Calculated properties

Within HSE06 on r2SCAN+rVV10 geometries, polar orthorhombic ZrO₂ (Pca2₁) with N on 3.12% of anion sites, charge-compensated by vacancies on 1.56% of O sites (clamped to the polar phase's (111) plane at +2% biaxial strain, in its own lowest orientation, Zr32O61N2 cell) (remark: not checked against measurements) is found to have a highest occupied level relative to that of the polar Pca2_1 film, aligned at the anions of 0.00 eV and a conduction band minimum relative to that of the polar Pca21 film (aligned at the anions) of 0.00 eV.
Within HSE06 on r2SCAN+rVV10 geometries, indium-doped HfO₂, monoclinic P21/c polymorph, 6.25% cation-site substitution, 1.56% of O sites vacant as compensation (clamped to the polar phase's (111) plane at -2% biaxial strain, in its own lowest orientation, one quasi-random Hf30In2O63 cell) (remark: not checked against measurements; the monoclinic phase is strongly distorted) is found to have a highest occupied level relative to that of the polar Pca2_1 film, aligned at the anions of -0.04 eV and a conduction band minimum relative to that of the polar Pca21 film (aligned at the anions) of -0.01 eV.
Within HSE06 on r2SCAN+rVV10 geometries, antipolar orthorhombic (Pbca) ZrO₂ doped with 6.25 cat.% Lu, charge-compensated by oxygen vacancies on 1.56% of the O sites (clamped to the polar phase's (111) plane at 0% biaxial strain, in its own lowest orientation, one quasi-random Zr30Lu2O63 cell) (remark: not checked against measurements) is found to have a highest occupied level relative to that of the polar Pca2_1 film, aligned at the anions of -0.10 eV and a conduction band minimum relative to that of the polar Pca21 film (aligned at the anions) of -0.01 eV.
Within HSE06 on r2SCAN+rVV10 geometries, antipolar orthorhombic (Pbca) HfO₂ doped with 6.25 cat.% Sc, charge-compensated by oxygen vacancies on 1.56% of the O sites (clamped to the polar phase's (111) plane at -2% biaxial strain, in its own lowest orientation, one quasi-random Hf30Sc2O63 cell) (remark: not checked against measurements) is found to have a highest occupied level relative to that of the polar Pca2_1 film, aligned at the anions of -0.12 eV and a conduction band minimum relative to that of the polar Pca21 film (aligned at the anions) of 0.07 eV.
Within HSE06 on r2SCAN+rVV10 geometries, m-phase Hf₀.₅Zr₀.₅O₂ (P21/c) with a cerium content of 12.5% of all cations (clamped to the polar phase's (001) plane at +2% biaxial strain, in its own lowest orientation, one quasi-random Hf14Zr14Ce4O64 cell) (remark: not checked against measurements) is found to have a highest occupied level relative to that of the polar Pca2_1 film, aligned at the anions of 0.01 eV and a conduction band minimum relative to that of the polar Pca21 film (aligned at the anions) of 0.21 eV.